DFT results

[r2SCAN+U] AgNiRuF6 (P-31c): elastic modulus c11 = 101 GPa, elastic modulus c12 = 63.0 GPa, elastic modulus c13 = 47.0 GPa, elastic modulus c33 = 53.4 GPa, elastic modulus c44 = 16.8 GPa, elastic modulus c15 = 3.5 GPa
[r²SCAN] Mg4InSn3 (Pmmm): elastic modulus c44 = 17.0 GPa, elastic modulus c55 = 9.2 GPa, elastic modulus c66 = 13.4 GPa
[r²SCAN] BaAu6Ge (R-3m): elastic modulus c11 = 135 GPa, elastic modulus c12 = 85.5 GPa, elastic modulus c13 = 62.5 GPa, elastic modulus c33 = 104 GPa, elastic modulus c44 = 6.5 GPa, elastic modulus c14 = 0.7 GPa
[r²SCAN] BaAg9Zn3 (C2/m): elastic modulus c44 = 33.4 GPa, elastic modulus c55 = 19.1 GPa, elastic modulus c66 = 14.2 GPa, elastic modulus c15 = -5.9 GPa, elastic modulus c25 = -4.0 GPa, elastic modulus c35 = 0.4 GPa
[r²SCAN] La3CuO6 (Cmc21): elastic modulus c44 = 28.8 GPa, elastic modulus c55 = 30.1 GPa, elastic modulus c66 = 31.6 GPa
[r2SCAN+rVV10] In2SnSe5 (P1): elastic modulus c44 = 11.6 GPa, elastic modulus c55 = 13.6 GPa, elastic modulus c66 = 11.0 GPa, elastic modulus c14 = -5.4 GPa, elastic modulus c15 = 7.3 GPa, elastic modulus c16 = 0.7 GPa
[r²SCAN] La5Sn3O (I4/mcm): elastic modulus c11 = 89.4 GPa, elastic modulus c12 = 17.8 GPa, elastic modulus c13 = 37.1 GPa, elastic modulus c33 = 80.8 GPa, elastic modulus c44 = 37.8 GPa, elastic modulus c66 = 27.9 GPa
[r²SCAN] Gd2SiO4Te (Pbcm): elastic modulus c44 = 54.4 GPa, elastic modulus c55 = 51.7 GPa, elastic modulus c66 = 61.3 GPa
[r²SCAN] Fe2Rh4Ir3 (C2/m): elastic modulus c44 = 187 GPa, elastic modulus c55 = 135 GPa, elastic modulus c66 = 191 GPa, elastic modulus c15 = 29.0 GPa, elastic modulus c25 = 4.5 GPa, elastic modulus c35 = -44.6 GPa
[r²SCAN] La2Rh2Au3 (C2/m): elastic modulus c46 = -0.9 GPa
[r²SCAN] Ba5Ta2O9(O2) (C2/c): elastic modulus c44 = 35.7 GPa, elastic modulus c55 = 39.9 GPa, elastic modulus c66 = 36.0 GPa, elastic modulus c15 = 15.6 GPa, elastic modulus c25 = 6.4 GPa, elastic modulus c35 = -0.5 GPa
[r2SCAN+rVV10] V2MoTe5Se (Cm): elastic modulus c11 = 105 GPa, elastic modulus c12 = 31.0 GPa, elastic modulus c13 = 15.4 GPa, elastic modulus c22 = 102 GPa, elastic modulus c23 = 15.0 GPa, elastic modulus c33 = 30.3 GPa
[r²SCAN] Sr3Au2Al4 (C2/m): elastic modulus c44 = 26.7 GPa, elastic modulus c55 = 21.3 GPa, elastic modulus c66 = 28.1 GPa, elastic modulus c15 = -0.5 GPa, elastic modulus c25 = -10.3 GPa, elastic modulus c35 = 2.1 GPa
[r²SCAN] AgVAsO6 (C2/c): elastic modulus c46 = -2.9 GPa
[r2SCAN+rVV10] dimethylammonium trichlorocuprate (P-1): elastic modulus c24 = -6.2 GPa, elastic modulus c25 = -0.4 GPa, elastic modulus c26 = 0.4 GPa, elastic modulus c34 = 0.7 GPa, elastic modulus c35 = 0.4 GPa, elastic modulus c36 = -0.4 GPa
[r2SCAN+U+rVV10] Cs6Fe2O5 (C2/m): elastic modulus c11 = 57.0 GPa, elastic modulus c12 = 26.8 GPa, elastic modulus c13 = 24.8 GPa, elastic modulus c22 = 56.7 GPa, elastic modulus c23 = 21.9 GPa, elastic modulus c33 = 52.1 GPa
[r²SCAN] SrAgW2O8 (P-1): elastic modulus c11 = 170 GPa, elastic modulus c12 = 82.5 GPa, elastic modulus c13 = 45.8 GPa, elastic modulus c22 = 183 GPa, elastic modulus c23 = 54.9 GPa, elastic modulus c33 = 58.9 GPa
[r²SCAN] AgGeF6 (P-1): elastic modulus c45 = 3.3 GPa, elastic modulus c46 = 11.2 GPa, elastic modulus c56 = 15.3 GPa
[r²SCAN] Pd5S2 (C2/c): elastic modulus c11 = 184 GPa, elastic modulus c12 = 115 GPa, elastic modulus c13 = 114 GPa, elastic modulus c22 = 156 GPa, elastic modulus c23 = 122 GPa, elastic modulus c33 = 183 GPa
[r²SCAN] Y4GeAs2S (P2/m): elastic modulus c11 = 150 GPa, elastic modulus c12 = 41.8 GPa, elastic modulus c13 = 49.7 GPa, elastic modulus c22 = 141 GPa, elastic modulus c23 = 53.6 GPa, elastic modulus c33 = 135 GPa
[r2SCAN+rVV10] Cs3Bi7Se12 (Cm): elastic modulus c11 = 51.9 GPa, elastic modulus c12 = 15.6 GPa, elastic modulus c13 = 23.7 GPa, elastic modulus c22 = 65.6 GPa, elastic modulus c23 = 22.1 GPa, elastic modulus c33 = 47.1 GPa
[r²SCAN] Y4Ni3Ge (Pmm2): elastic modulus c11 = 110 GPa, elastic modulus c12 = 66.2 GPa, elastic modulus c13 = 63.8 GPa, elastic modulus c22 = 114 GPa, elastic modulus c23 = 72.4 GPa, elastic modulus c33 = 95.4 GPa
[r²SCAN] BiTeO4 (Cc): elastic modulus c44 = 43.5 GPa, elastic modulus c55 = 49.7 GPa, elastic modulus c66 = 44.1 GPa, elastic modulus c15 = -0.6 GPa, elastic modulus c25 = -1.5 GPa, elastic modulus c35 = 12.0 GPa
[r²SCAN] ScNiCuGa (F-43m): elastic modulus c11 = 171 GPa, elastic modulus c12 = 111 GPa, elastic modulus c44 = 49.6 GPa
[r²SCAN] BiTiSbO6 (P312): elastic modulus c11 = 282 GPa, elastic modulus c12 = 134 GPa, elastic modulus c13 = 99.5 GPa, elastic modulus c33 = 171 GPa, elastic modulus c44 = 71.9 GPa, elastic modulus c15 = 25.0 GPa
[r2SCAN+rVV10] C5H5ClCuN3O2 (P21/c): elastic modulus c44 = 14.4 GPa, elastic modulus c55 = 7.9 GPa, elastic modulus c66 = 3.1 GPa, elastic modulus c15 = -1.4 GPa, elastic modulus c25 = -1.4 GPa, elastic modulus c35 = -10.5 GPa
[r²SCAN] FeRh2Pt8 (C2/m): elastic modulus c44 = 120 GPa, elastic modulus c55 = 72.0 GPa, elastic modulus c66 = 125 GPa, elastic modulus c15 = -15.0 GPa, elastic modulus c25 = -1.0 GPa, elastic modulus c35 = 14.9 GPa
[r²SCAN] niobium gallium carbide MAX phase (P63/mmc): elastic modulus c11 = 322 GPa, elastic modulus c12 = 90.8 GPa, elastic modulus c13 = 145 GPa, elastic modulus c33 = 290 GPa, elastic modulus c44 = 140 GPa
[r²SCAN] Y8Rh5C12 (C2/m): elastic modulus c46 = 9.2 GPa
[r²SCAN] Sc6AuGa5 (Cmmm): elastic modulus c11 = 157 GPa, elastic modulus c12 = 26.1 GPa, elastic modulus c13 = 82.6 GPa, elastic modulus c22 = 155 GPa, elastic modulus c23 = 81.4 GPa, elastic modulus c33 = 104 GPa
[r2SCAN+U] MgMn4Ta4Nb4O24 (P1): elastic modulus c24 = 13.0 GPa, elastic modulus c25 = 4.1 GPa, elastic modulus c26 = -1.8 GPa, elastic modulus c34 = 7.2 GPa, elastic modulus c35 = 7.4 GPa, elastic modulus c36 = -3.2 GPa
[r²SCAN] SrBiO3 (C2/m): elastic modulus c11 = 198 GPa, elastic modulus c12 = 63.7 GPa, elastic modulus c13 = 100 GPa, elastic modulus c22 = 190 GPa, elastic modulus c23 = 94.8 GPa, elastic modulus c33 = 201 GPa